When MgGa₂Cl₈ (C2/c) is calculated with r2SCAN+rVV10 shifted to the HSE06 gap, the absorption threshold for vertical transitions at α = 1 μm⁻¹ is 5.66 eV, the theoretical absorption onset relative to the band gap is 0.06 eV, the absorption threshold for vertical transitions at α = 10 μm⁻¹ is 6.36 eV, the 589 nm absorption coefficient due to k-conserving transitions is 0.00 per μm and the ideal PCE at 0.5 μm absorber thickness (direct transitions only) is 0.0 %.
When C₁₁H₁₀N₄O₃ (P-1) is calculated with r2SCAN+rVV10 shifted to the HSE06 gap, the absorption threshold for vertical transitions at α = 1 μm⁻¹ is 4.35 eV, the theoretical absorption onset relative to the band gap is 0.58 eV, the absorption threshold for vertical transitions at α = 10 μm⁻¹ is 4.69 eV, the 589 nm absorption coefficient due to k-conserving transitions is 0.00 per μm and the ideal PCE at 0.5 μm absorber thickness (direct transitions only) is 0.1 %.
We ran r2SCAN shifted to the HSE06 gap on La10MgTi7O30 (P3) and found that its absorption threshold for vertical transitions at α = 1 μm⁻¹ is 4.49 eV, its theoretical absorption onset relative to the band gap is 0.68 eV, its absorption threshold for vertical transitions at α = 10 μm⁻¹ is 4.85 eV, its 589 nm absorption coefficient due to k-conserving transitions is 0.00 per μm and its ideal PCE at 0.5 μm absorber thickness (direct transitions only) is 0.0 %.
When KLiCdO2 (C2/m) is calculated with r2SCAN shifted to the HSE06 gap, the absorption threshold for vertical transitions at α = 1 μm⁻¹ is 2.84 eV, the theoretical absorption onset relative to the band gap is 0.04 eV, the absorption threshold for vertical transitions at α = 10 μm⁻¹ is 3.53 eV, the 589 nm absorption coefficient due to k-conserving transitions is 0.00 per μm and the ideal PCE at 0.5 μm absorber thickness (direct transitions only) is 6.3 %.
When K2TlSc3F12 (R-3m) is calculated with r2SCAN shifted to the HSE06 gap, the absorption threshold for vertical transitions at α = 1 μm⁻¹ is 6.73 eV, the theoretical absorption onset relative to the band gap is 0.25 eV, the absorption threshold for vertical transitions at α = 10 μm⁻¹ is 6.85 eV, the 589 nm absorption coefficient due to k-conserving transitions is 0.00 per μm and the ideal PCE at 0.5 μm absorber thickness (direct transitions only) is 0.0 %.
When C₁₀H₁₀AgClN₄O₄S (P2₁2₁2) is calculated with r2SCAN+rVV10 shifted to the HSE06 gap, the absorption threshold for vertical transitions at α = 1 μm⁻¹ is 4.04 eV, the theoretical absorption onset relative to the band gap is 0.05 eV, the absorption threshold for vertical transitions at α = 10 μm⁻¹ is 4.26 eV, the 589 nm absorption coefficient due to k-conserving transitions is 0.00 per μm and the ideal PCE at 0.5 μm absorber thickness (direct transitions only) is 0.0 %.
We ran r2SCAN+U shifted to the HSE06 gap on Ge₃MoF₉ (Cc) and found that its absorption threshold for vertical transitions at α = 1 μm⁻¹ is 4.41 eV, its theoretical absorption onset relative to the band gap is 0.20 eV, its absorption threshold for vertical transitions at α = 10 μm⁻¹ is 5.13 eV, its 589 nm absorption coefficient due to k-conserving transitions is 0.00 per μm and its ideal PCE at 0.5 μm absorber thickness (direct transitions only) is 0.0 %.
When Fr3PbHg2F9 (P-3m1) is calculated with r2SCAN shifted to the HSE06 gap, the absorption threshold for vertical transitions at α = 1 μm⁻¹ is 4.11 eV, the theoretical absorption onset relative to the band gap is 1.40 eV, the absorption threshold for vertical transitions at α = 10 μm⁻¹ is 4.17 eV, the 589 nm absorption coefficient due to k-conserving transitions is 0.00 per μm and the ideal PCE at 0.5 μm absorber thickness (direct transitions only) is 0.0 %.
When C₈H₁₀BrN₃O₂ (Cc) is calculated with r2SCAN+rVV10 shifted to the HSE06 gap, the absorption threshold for vertical transitions at α = 1 μm⁻¹ is 3.18 eV, the theoretical absorption onset relative to the band gap is 0.05 eV, the absorption threshold for vertical transitions at α = 10 μm⁻¹ is 3.52 eV, the 589 nm absorption coefficient due to k-conserving transitions is 0.00 per μm and the ideal PCE at 0.5 μm absorber thickness (direct transitions only) is 2.8 %.
We ran r2SCAN shifted to the HSE06 gap on K₂SrPa₂O₇ (I4/mmm) and found that its absorption threshold for vertical transitions at α = 1 μm⁻¹ is 5.60 eV, its theoretical absorption onset relative to the band gap is 0.43 eV, its absorption threshold for vertical transitions at α = 10 μm⁻¹ is 6.07 eV, its 589 nm absorption coefficient due to k-conserving transitions is 0.00 per μm and its ideal PCE at 0.5 μm absorber thickness (direct transitions only) is 0.0 %.
We ran r2SCAN shifted to the HSE06 gap on BaMgHF3 (Cmcm) and found that its absorption threshold for vertical transitions at α = 1 μm⁻¹ is 6.20 eV, its theoretical absorption onset relative to the band gap is 0.14 eV, its absorption threshold for vertical transitions at α = 10 μm⁻¹ is 6.21 eV, its 589 nm absorption coefficient due to k-conserving transitions is 0.00 per μm and its ideal PCE at 0.5 μm absorber thickness (direct transitions only) is 0.0 %.
When Na₃Pr₂TmSe₆ (C2/m) is calculated with r2SCAN+rVV10 shifted to the HSE06 gap (remark: 4f levels left out), the absorption threshold for vertical transitions at α = 1 μm⁻¹ is 3.32 eV, the theoretical absorption onset relative to the band gap is 0.76 eV, the absorption threshold for vertical transitions at α = 10 μm⁻¹ is 3.42 eV, the 589 nm absorption coefficient due to k-conserving transitions is 0.00 per μm and the ideal PCE at 0.5 μm absorber thickness (direct transitions only) is 2.0 %.
We ran r2SCAN+rVV10 shifted to the HSE06 gap on CH8N10 (P-1) and found that its absorption threshold for vertical transitions at α = 1 μm⁻¹ is 6.30 eV, its theoretical absorption onset relative to the band gap is 0.06 eV, its absorption threshold for vertical transitions at α = 10 μm⁻¹ is 7.36 eV, its 589 nm absorption coefficient due to k-conserving transitions is 0.00 per μm and its ideal PCE at 0.5 μm absorber thickness (direct transitions only) is 0.0 %.
When Na3LaBi2S6 (C2/m) is calculated with r2SCAN shifted to the HSE06 gap, the absorption threshold for vertical transitions at α = 1 μm⁻¹ is 3.29 eV, the theoretical absorption onset relative to the band gap is 0.33 eV, the absorption threshold for vertical transitions at α = 10 μm⁻¹ is 3.44 eV, the 589 nm absorption coefficient due to k-conserving transitions is 0.00 per μm and the ideal PCE at 0.5 μm absorber thickness (direct transitions only) is 2.3 %.
We ran r2SCAN+U shifted to the HSE06 gap on Ba₂CoInO₅ (P2₁) and found that its absorption threshold for vertical transitions at α = 1 μm⁻¹ is 3.36 eV, its theoretical absorption onset relative to the band gap is 0.08 eV, its absorption threshold for vertical transitions at α = 10 μm⁻¹ is 3.55 eV, its 589 nm absorption coefficient due to k-conserving transitions is 0.00 per μm and its ideal PCE at 0.5 μm absorber thickness (direct transitions only) is 2.0 %.
When BaFe₂O₄ (P6₃22) is calculated with r2SCAN+U shifted to the HSE06 gap, the absorption threshold for vertical transitions at α = 1 μm⁻¹ is 4.81 eV, the theoretical absorption onset relative to the band gap is 0.21 eV, the absorption threshold for vertical transitions at α = 10 μm⁻¹ is 4.81 eV, the 589 nm absorption coefficient due to k-conserving transitions is 0.00 per μm and the ideal PCE at 0.5 μm absorber thickness (direct transitions only) is 0.0 %.
When GdHIF (R-3m) is calculated with r2SCAN+rVV10 shifted to the HSE06 gap, the absorption threshold for vertical transitions at α = 1 μm⁻¹ is 4.49 eV, the theoretical absorption onset relative to the band gap is 0.12 eV, the absorption threshold for vertical transitions at α = 10 μm⁻¹ is 5.03 eV, the 589 nm absorption coefficient due to k-conserving transitions is 0.00 per μm and the ideal PCE at 0.5 μm absorber thickness (direct transitions only) is 0.0 %.
We ran r2SCAN shifted to the HSE06 gap on PbVTeO₆ (P-31c) and found that its absorption threshold for vertical transitions at α = 1 μm⁻¹ is 2.88 eV, its theoretical absorption onset relative to the band gap is 0.03 eV, its absorption threshold for vertical transitions at α = 10 μm⁻¹ is 4.21 eV, its 589 nm absorption coefficient due to k-conserving transitions is 0.00 per μm and its ideal PCE at 0.5 μm absorber thickness (direct transitions only) is 5.2 %.
When tavorite-type LiMn(PO₄)F is calculated with r2SCAN+U shifted to the HSE06 gap, the absorption threshold for vertical transitions at α = 1 μm⁻¹ is 3.88 eV, the theoretical absorption onset relative to the band gap is 0.75 eV, the absorption threshold for vertical transitions at α = 10 μm⁻¹ is 4.15 eV, the 589 nm absorption coefficient due to k-conserving transitions is 0.00 per μm and the ideal PCE at 0.5 μm absorber thickness (direct transitions only) is 1.3 %.
When BaRhF₅ (P2₁2₁2₁) is calculated with r2SCAN shifted to the HSE06 gap, the absorption threshold for vertical transitions at α = 1 μm⁻¹ is 4.16 eV, the theoretical absorption onset relative to the band gap is 0.08 eV, the absorption threshold for vertical transitions at α = 10 μm⁻¹ is 4.42 eV, the 589 nm absorption coefficient due to k-conserving transitions is 0.00 per μm and the ideal PCE at 0.5 μm absorber thickness (direct transitions only) is 0.0 %.
When LiAgZn2F6 (C2/c) is calculated with r2SCAN shifted to the HSE06 gap, the absorption threshold for vertical transitions at α = 1 μm⁻¹ is 4.76 eV, the theoretical absorption onset relative to the band gap is 0.77 eV, the absorption threshold for vertical transitions at α = 10 μm⁻¹ is 6.89 eV, the 589 nm absorption coefficient due to k-conserving transitions is 0.00 per μm and the ideal PCE at 0.5 μm absorber thickness (direct transitions only) is 0.0 %.
We ran r2SCAN shifted to the HSE06 gap on Ba₃HfSn₂O₉ (P-3m1) and found that its absorption threshold for vertical transitions at α = 1 μm⁻¹ is 4.75 eV, its theoretical absorption onset relative to the band gap is 0.41 eV, its absorption threshold for vertical transitions at α = 10 μm⁻¹ is 5.61 eV, its 589 nm absorption coefficient due to k-conserving transitions is 0.00 per μm and its ideal PCE at 0.5 μm absorber thickness (direct transitions only) is 0.0 %.
When orthorhombic Gd₂TiO₅ is calculated with r2SCAN shifted to the HSE06 gap, the absorption threshold for vertical transitions at α = 1 μm⁻¹ is 5.02 eV, the theoretical absorption onset relative to the band gap is 0.21 eV, the absorption threshold for vertical transitions at α = 10 μm⁻¹ is 5.18 eV, the 589 nm absorption coefficient due to k-conserving transitions is 0.00 per μm and the ideal PCE at 0.5 μm absorber thickness (direct transitions only) is 0.0 %.
We ran r2SCAN+rVV10 shifted to the HSE06 gap on RbCuCl₂ (R-3m) and found that its absorption threshold for vertical transitions at α = 1 μm⁻¹ is 5.58 eV, its theoretical absorption onset relative to the band gap is 0.76 eV, its absorption threshold for vertical transitions at α = 10 μm⁻¹ is 5.97 eV, its 589 nm absorption coefficient due to k-conserving transitions is 0.00 per μm and its ideal PCE at 0.5 μm absorber thickness (direct transitions only) is 0.0 %.